DFT results

r²SCAN + one-dimensional multiphonon theory with HSE06 coupling gives a Co_i center in monoclinic HfO2 (net magnetization 2 μB (q = +1), 1 μB (q = 0), metastable geometry for q = +1) (remark: near or past the s-wave limit, so it only shows fast capture; such values missed their lab check badly, and real capture can be far faster) a direct multiphonon capture cross-section at 300 K (electron capture at charge +1) of 1.4e-13 cm².

DD-r²SCAN + one-dimensional multiphonon theory with HSE06 coupling gives a Rh_i center in α-GaN (net magnetization 1 μB (q = 0), 0 μB (q = -1), metastable geometry for q = 0) (remark: other routes probably dominate; such values missed their lab check badly, and real capture can be far faster) a direct multiphonon capture cross-section at 300 K (electron capture at charge 0) of 3.1e-18 cm².

HSE06 + one-dimensional multiphonon theory gives a H_i center in β-Si3N4 (net magnetization 1 μB (q = 0), 0 μB (q = -1), metastable geometry for q = 0) (remark: one charge is never the lowest (negative U); such values missed their lab check badly, and real capture can be far faster) a direct multiphonon capture cross-section at 300 K (electron capture at charge 0) of 4.1e-20 cm², a direct multiphonon capture cross-section at 150 K (electron capture at charge 0) of 2.4e-20 cm², a direct multiphonon capture cross-section at 450 K (electron capture at charge 0) of 1.2e-19 cm², a direct multiphonon capture coefficient at 300 K (electron capture at charge 0) of 5.7e-13 cm³/s and an activation energy of the capture cross-section near 300 K (electron capture at charge 0) of 0.05 eV.

HISS + one-dimensional multiphonon theory with HSE06 coupling gives a Be_Si center in 4H-SiC (at a hexagonal (h) Si lattice site, total spin moment 1 μB in the -1 charge state and 0 μB in the -2 charge state) (remark: from an extrapolated curve; near or past the s-wave limit, so it only shows fast capture; such values missed their lab check badly, and real capture can be far faster) a direct multiphonon capture cross-section at 300 K (hole capture at charge -2) of 3.1e-14 cm².

DD-r²SCAN + one-dimensional multiphonon theory with HSE06 coupling gives the (Au_Si–C_Si) defect complex in diamond cubic Si (Fd-3m) (net magnetization 1 μB (q = 0), 2 μB (q = -1)) (remark: the spin is unsure; other routes probably dominate; such values missed their lab check badly, and real capture can be far faster) a direct multiphonon capture cross-section at 300 K (electron capture at charge 0) of 4.8e-23 cm².